Simulation summary

With LAK, we obtain for the (11-20) surface of CaMgTe2 (P3m1) (7.1 Å film) (remark: doubtful: it includes the strain energy of another functional's geometry) a surface energy of 0.35 J/m².
Calculations on the (11-20) surface of GaAl3P2Sb2 (R3m) (10.4 Å film) with PET-OMAD-S (machine-learned potential) yield a surface energy of 0.58 J/m².
Calculations on the (110) surface of HfPtS2Se2 (No. 44) (5.3 Å film) with PET-OMat-S (machine-learned potential) yield a surface energy of 0.45 J/m².
With PBEsol, we obtain for the (100) surface of ZrO2 (P42/nmc) (9.1 Å film) (remark: doubtful: it includes the strain energy of another functional's geometry) a surface energy of 1.53 J/m². In the lab, ZrO2 (tetragonal, P42/nmc) shows a mean surface energy of 0.9 J/m² (powder, nanostructure, surface enthalpy, nanocrystalline, area from XRD crystallite size, oxide melt solution calorimetry).